HSE predicts that Mg<sub>5</sub>Au<sub>4</sub>Ge (P4/mmm, tetragonal) (remark: doubtful: it includes the strain energy of another functional's geometry) has a formation energy of -0.48 eV per atom.
GGA-PBEsol predicts that Sc3RuCo2Sn3 (P-62m) has a formation energy of -0.54 eV per atom.
PET-OMAD-S (machine-learned potential) gives HfNb3Rh12 (Im-3m) a formation energy of -0.61 eV per atom.
BLYP gives Cr2Co5Ir (I4/mmm) (remark: doubtful: it includes the strain energy of another functional's geometry) a formation energy of 0.05 eV per atom.
SevenNet-l3i5 (machine-learned potential) gives Ti<sub>3</sub>Fe<sub>5</sub>RuSi<sub>3</sub> (Imm2, orthorhombic) a formation energy of -0.72 eV per atom.
r2SCAN-L gives MgHf<sub>2</sub>Ir<sub>3</sub> (P4/mmm, tetragonal) (remark: doubtful: it includes the strain energy of another functional's geometry) a formation energy of -0.88 eV per atom.
SevenNet-0+D3(BJ) (machine-learned potential) predicts that MgZrO<sub>3</sub> (R3c, rhombohedral) has a formation energy of -3.16 eV per atom.
r2SCAN+D3(BJ)-ATM gives Zn<sub>2</sub>SiO<sub>4</sub>-V a formation energy of -2.20 eV per atom. Experimentally, Zn2SiO4 (willemite, R-3) has a formation enthalpy of -1636.5 kJ/mol (298 K).
HSE gives K7RbH2Cl2Br4 (Cm, #8) a formation energy of -1.51 eV per atom.
MACE-MPA-0 (machine-learned potential) gives MgRh<sub>3</sub>In<sub>2</sub> (P-3m1, trigonal) a formation energy of -0.53 eV per atom.
HSE gives ordered In<sub>0.25</sub>Al<sub>0.75</sub>N (R3m, rhombohedral) a formation energy of -1.00 eV per atom.
LDA gives RbNbCl6 (R-3) (remark: doubtful: it includes the strain energy of another functional's geometry) a formation energy of -1.61 eV per atom.